First-principles data

Compound	Symmetry	Case	Method	Remark	Result
orthorhombic FeCo2Ni2Pt	Amm2	Amm2 ordered phase, 71% dissimilar pairs	EAM (force field)	-	ΔE relative to the Cm configuration 0.141 meV per atom
hexagonal ScRhGe	P-62m	+0.8% strain applied along the [11-20] axis	r2SCAN+rVV10	-	V/N 16.3 Å³/atom
FeCo5Ga4	P4/mmm	-	PBEsol	-	density of states N(E) averaged over approximately EF ± 0.2 eV 0.555 states/eV per atom; electron spin polarization in an energy window around EF 13.57 %; largest on-site spin moment 2.774 μB
monoclinic Sr2MgGa2As4	C2/m	[100], [010] shear strain component = +3%	MS-PBEl	-	density of states N(E) averaged over approximately EF ± 0.2 eV 0.107 states/eV per atom
hexagonal PbZnSSe	P63mc	-	PBEsol	-	lowest zone-centre optic mode frequency (negative when imaginary) -25.15 cm^-1
rhombohedral Rh2CoNiAl4	R-3m	-	r2SCAN	-	enthalpy of formation -0.83 eV per atom
tetragonal Au2In4Sn	I4mm	-	PBEsol	-	V/N 22.6 Å³/atom
tetragonal Ti4Mn3Rh	P4/mmm	-1.5% strain applied along the [110] axis	PBEsol	-	density of states N(E) averaged over approximately EF ± 0.2 eV 0.822 states/eV per atom; strain energy per atom 1.770 meV per atom; uniaxial stress (tension positive) -2.813 GPa
monoclinic SnTiSe3Te	Cm	-	r2SCAN+rVV10	-	density of states N(E) averaged over approximately EF ± 0.2 eV 0.177 states/eV per atom
trigonal Pd2In3	P-3m1	-	r2SCAN	-	density of states N(E) averaged over approximately EF ± 0.2 eV 0.270 states/eV per atom
trigonal SrPb2Te3	P-3m1	-	r2SCAN	-	enthalpy of formation -1.00 eV per atom
tetragonal YbAsO4	I41/amd	-	HSE12	4f levels left out	calculated band-gap energy 6.55 eV